Within r2SCAN+rVV10, BaAuScSe3 (#63) is found to have a nearest neighbours (Au–Se) of 2.54 Å, a nearest neighbours (Sc–Se) of 2.80 Å and a nearest neighbours (Ba–Se) of 3.23 Å.
Within DFT-r2SCAN, Pd2AgAl (P4/mmm) is found to have an elastic constant (C11) of 215 GPa, an elastic constant (C12) of 104 GPa, an elastic constant (C13) of 128 GPa, an elastic constant (C33) of 178 GPa, an elastic constant (C44) of 73.0 GPa and an elastic constant (C66) of 47.9 GPa.
Within r2SCAN+rVV10, C11H14N2O5 (#2) is found to have an electrons per atom (filled shells, C 2p) of 2.7, a band centre from the valence band top (filled shells, C 2p) of -5.12 eV, an electrons per atom (filled shells, H 1s) of 0.7, a band centre from the valence band top (filled shells, H 1s) of -5.31 eV, an electrons per atom (filled shells, O 2p) of 4.4 and a band centre from the valence band top (filled shells, O 2p) of -3.93 eV.
sulvanite Cu3NbTe4 (#215) was studied in r2SCAN+rVV10, where its field gradient Vzz (Cu) equals -1.96 ×10²¹ V/m², its field gradient's asymmetry (Cu) equals 0.00, its quadrupole coupling size (Cu) equals 10.4 MHz, its highest NQR line (Cu) equals 5.22 MHz, its field gradient Vzz (Nb) equals 0.00 ×10²¹ V/m² and its field gradient Vzz (Te) equals -11.7 ×10²¹ V/m².